Computed values

| Formula | System | Method | Remark | E_form from 0.25 perovskite-type SrTiO₃ and 0.75 perovskite-type SrZrO₃ [meV per formula unit] |
|---|---|---|---|---|
| (111) SrTiO₃/SrZrO₃ perovskite SL | repeating sequence of 1 then 3 cation planes, unstressed cell | HSE06 on r2SCAN+rVV10 geometries | not checked against measurements | 59.2 |
| SrTiO₃ (perovskite, 8 f.u. cell, 6 Zr in place of Ti) | single SQS, relaxed to zero stress | r2SCAN+rVV10 | not checked against measurements | 60.5 |